First-principles data

bare Cu(111) slab, HfCl4 adsorbed on a full inhibitor layer of butyltrihydroxysilane (bound by Si(nBu)(OH)3 → SiC4H11O3* + ½ H2; 5.4 per nm²), less one molecule per cell,, 1.48 nm² periodic slab model by r2SCAN+rVV10 (remark: it binds more strongly between the inhibitors; the adsorbed precursor has a lower state, perhaps behind a barrier; the reference layer relaxed to a lower form) → net Bader charge of the adsorbed molecule 0.01 e
bare Pt(111) slab, tetrakis(dimethylamido)hafnium adsorbed on a full inhibitor layer of butylphosphonic acid (bound by BuPO3H2 → PC4H10O3* + ½ H2; 4.8 per nm²), less one molecule per cell,, 1.67 nm² periodic slab model by transition-state theory on r2SCAN+rVV10 (remark: not checked against measurements; the reference layer relaxed to a lower form; with estimated vibrations) → Arrhenius activation energy of molecular desorption (250 °C) 1.37 eV, log10 of the prefactor of molecular desorption in s⁻¹ (250 °C) 23.0, log10 of the rate constant of molecular desorption in s⁻¹ (150 °C) 6.7, log10 of the rate constant of molecular desorption in s⁻¹ (250 °C) 9.8, log10 of the rate constant of molecular desorption in s⁻¹ (350 °C) 11.9
bare Ru(0001) slab, HfCl4 adsorbed on a full inhibitor layer of acetone (bound by acetone → C3H5O* + ½ H2; 4.4 per nm²), less one molecule per cell,, 1.57 nm² periodic slab model by transition-state theory on optB88-vdW//r2SCAN+rVV10 (remark: not checked against measurements; with estimated vibrations) → Arrhenius activation energy of molecular desorption (250 °C) 1.36 eV, log10 of the rate constant of molecular desorption in s⁻¹ (150 °C) 1.4, log10 of the rate constant of molecular desorption in s⁻¹ (250 °C) 4.5, log10 of the rate constant of molecular desorption in s⁻¹ (350 °C) 6.6
OH-covered m-HfO2(-111) (terminal hydroxyls: 2.3 nm⁻², bridging hydroxyls: 2.3 nm⁻²), reaction O-H* + HfCl4 → O-HfCl3* + HCl at a full inhibitor layer of aniline (bound by aniline + OH* → C6H6N* + H2O; 4.6 per nm²), less one molecule per cell,, 1.31 nm² periodic slab model by rev-vdW-DF2//r2SCAN+rVV10 (remark: not checked against measurements) → transition-state energy (relative to the separated reactants) 0.51 eV, activation barrier (from the adsorbed state) 1.06 eV, shift of the transition-state energy by the inhibitor (inhibited less uninhibited surface, each at its best site) 2.47 eV, reaction energy (from the separated reactants to the adsorbed products) 0.46 eV, reaction energy (from the separated reactants to the separated products) -0.15 eV
bare W(110) slab, reaction Mo(PhEt)2 → C16H19Mo* + H* (by C-H scission; Mo(PhEt)2 = bis(ethylbenzene)molybdenum) at a full inhibitor layer of butanethiol (bound by BuSH → C4H9S* + ½ H2; 6.1 per nm²), 1.48 nm² periodic slab model by r2SCAN+rVV10 (remark: not checked against measurements; a structure isn't fully relaxed; from a constrained structure, not a true saddle; the inhibitors move aside, over an unknown barrier) → transition-state energy (relative to the separated reactants) 5.65 eV, activation barrier (from the adsorbed state) 6.22 eV, shift of the transition-state energy by the inhibitor (inhibited less uninhibited surface, each at its best site) 9.55 eV
(0001) face of 4H-SiC with a single OH on every outermost silicon, reaction O-H* + HfCp(NMe2)3 → O-Hf(NMe2)3* + CpH (HfCp(NMe2)3 = (cyclopentadienyl)tris(dimethylamido)hafnium), 0.98 nm² supercell, gas pressure 10 Pa by transition-state theory on r2SCAN+rVV10 (remark: this method missed its lab check on sticking probabilities; on the hexagonally stacked one of this polytype's two terraces; the saddle may be that of another motion; with estimated vibrations) → log10 of the prefactor of the reaction from the adsorbed state in s⁻¹ (250 °C) 11.5, log10 of the rate constant of the reaction from the adsorbed state in s⁻¹ (250 °C) -7.2
non-crystalline SiO2 with 4.1 surface OH groups per square nanometer, reaction Mo(CO)6 → Mo(CO)5* + CO at a full inhibitor layer of (dimethylamino)dimethyl(octyl)silane (bound by SiMe2(nOct)(NMe2) + H* → SiC10H23* + C2H7N; 2.8 per nm²), 1.45 nm² periodic slab model by optB88-vdW//r2SCAN+rVV10 (remark: not checked against measurements; a higher saddle may lie on the way; an unconfirmed saddle; one patch of a glass that a learned potential made; the slab has a lower form) → transition-state energy (relative to the separated reactants) 1.95 eV, activation barrier (from the adsorbed state) 2.93 eV, shift of the transition-state energy by the inhibitor (inhibited less uninhibited surface, each at its best site) 1.81 eV
TiN(100) (clean surface), reaction RuO4 → RuO3* + O* at a full inhibitor layer of hexanethiol (bound by HexSH → C6H13S* + ½ H2; 5.6 per nm²), 1.78 nm² periodic slab model by optB88-vdW//r2SCAN+rVV10 (remark: not checked against measurements; other bonds change too; the inhibitors move aside, over an unknown barrier) → reaction energy (from the separated reactants to the adsorbed products) -3.23 eV